At the r2SCAN+U+rVV10 level, In2VBr4 (Pbam) shows an other spins edge below the valence band top of 0.60 eV and an other spins edge above the conduction band bottom of 0.07 eV.